Simulation summary

compound, theory, separation between the metal and substrate slabs [Å]
film of nickel monoaluminide (110) on magnesium fluoride (110), r2SCAN+rVV10, 2.12
film of nickel (001) on yttrium fluoride (001), r2SCAN+rVV10, 1.88